First-principles data

formula	space group	system	theory	remark	result
Sn2SSe2Te	P3m1, no. 156	-	r²SCAN+rVV10	without LO-TO splitting	maximum zone-center phonon frequency (no LO-TO splitting) 303 cm-1
Ta2YLuO8	P2, no. 3	-	DFT (PBEsol)	-	polycrystalline transverse sound velocity 2.883 km s⁻¹; Debye temperature (elastic) 419.6 K
ZnBeTe2	P-4m2, no. 115	-0.8% axial strain in the [110] direction	HSE06 hybrid DFT	-	calculated band-gap energy 2.50 eV
Ta10CoRh	I4/mmm	-	PET-OMat-S (machine-learned potential)	-	cell volume per atom 17.3 Å³ per atom
2H-WSe2	P63/mmc, no. 194	-	HSE06+D3	-	minimum optical phonon frequency ω_min at the Γ point (imaginary modes negative) 20.78 cm-1
AlGaAsSb	Pmm2, no. 25	-	GAM	-	cell volume per atom 27.7 Å³ per atom
NiCo2Ru2	P2/m, no. 10	(001) biaxial strain, ε = -3%	PBEsol+SOC	-	electronic density of states near the Fermi level (within about 0.2 eV) 1.257 states/eV per atom; maximum atom-resolved spin moment 1.712 μ_B; largest absolute orbital contribution to an atom's magnetic moment 0.077 μ_B
ZnPt4Ag3	I4/mmm, no. 139	lattice fixed to that of Mg3Pt4Zn	r2SCAN meta-GGA	-	electronic density of states near the Fermi level (within about 0.2 eV) 0.388 states/eV per atom